1. orthorhombic NbZr2HfSi4 (Pmmm): GGA-PBE ΔEf -0.48 eV/atom
2. tetragonal Ni2TaHf (P4/mmm): r²SCAN (remark: doubtful: it includes the strain energy of another functional's geometry) ΔEf -0.22 eV/atom
3. SnCd2SeTe2 (P-3m1): r²SCAN ΔEf -0.42 eV/atom
4. tetragonal TiLa2MgO6 (P4/mmm): r²SCAN ΔEf -3.53 eV/atom
5. trigonal InAlN2 (P3m1): PET-MAD-S 1.6 (machine-learned potential) ΔEf -0.77 eV/atom
6. orthorhombic PbHgPt10Si2 (Pmmm): PET-OMat-S (machine-learned potential) ΔEf -0.34 eV/atom
7. trigonal MoAlN2 (P-3m1): LDA ΔEf -1.30 eV/atom
8. tetragonal Pt4BC (I4/mmm): TPSS (remark: doubtful: it includes the strain energy of another functional's geometry) ΔEf 0.50 eV/atom
9. hexagonal MoTiS4 (P-6m2): GGA-PBE (remark: doubtful: it includes the strain energy of another functional's geometry) ΔEf -1.00 eV/atom
10. rhombohedral AgSbS2 (R3m): GGA-PBEsol ΔEf -0.15 eV/atom [measured: AgSbS2 (phase not stated): formation enthalpy = -103 kJ/mol (298 K, EMF)]
11. rhombohedral PdCoRu2Si8 (R3m): MACE-MPA-0 (machine-learned potential) ΔEf -0.30 eV/atom
12. ScMnP (I41md): GGA-PBE ΔEf -0.72 eV/atom